Within r²SCAN, KZr3O6 (Cm, no. 8) is found to have a mean bond length between the K site and its 4 nearest neighbours of 2.510 angstrom.